Simulation summary

Task: estimate the r2SCAN result for LaMoN3 (space group R3c).
Answer: shear modulus 49 GPa and elastic modulus 132 GPa